DFT results

PET-OMat-S (machine-learned potential) predicts that Zn substituting for Al in AlBP2 (space group Pmn21) (1 in 8) has an energy of substitution of 0.82 eV.
DFT (PBEsol) predicts that Ru₂YBP (space group #63) has a formation energy per atom of -0.75 eV per atom.
DFT (r2SCAN) predicts that Hf₂Sb (hafnium antimonide) (space group #139) has a length of lattice vector a of 3.693 Å, a lattice parameter c of 9.535 Å, a ρ_calc of 12.23 g/cc, an average nearest-neighbour interatomic distance of 3.035 Å and a smallest interatomic separation of 3.035 Å.
hybrid DFT (HSE06) gives the (010) face of Pt₅NiGe₄ (platinum nickel germanide) (space group #38) (3.5 Å thin film) an electron affinity of 4.74 eV.
hybrid DFT (HSE06) predicts that a neutral tin-site vacancy (VSn) (next to 4 Mg and 8 Sn) in intermetallic MgSn₂ (space group #155) (24 atoms/cell) has an average DOS within approximately ±0.4 eV of the Fermi level of 0.434 states/eV per atom.
hybrid DFT (HSE06) gives the (100) surface of GaI2 (space group C2) (12.4 Å film) a surface formation energy of 0.03 J m⁻².
r2SCAN+rVV10 predicts that intermetallic Fe₄Co (space group #69) has a computed E_gap of 0.00 eV.
DFT (PBEsol) predicts that Rb₂NiCl₅ (rubidium nickel chloride) (space group #107) has an elastic constant C33 of 19.57 GPa, an elastic constant C44 of 8.13 GPa, a highest spin magnetic moment among all atomic sites of 0.648 μ_B, an isotropic Poisson ratio (VRH) of 0.287, a longitudinal sound speed in the polycrystalline material of 2.750 km/s and a shear sound speed (polycrystalline) of 1.502 km/s.